PBEsol gives C diffusion along the Σ5 (310)[001] symmetric tilt grain boundary in bcc W (remark: the same calculation in r2SCAN missed its lab check) a segregation energy relative to the most stable site in bulk W (negative = favourable) of -2.89 eV.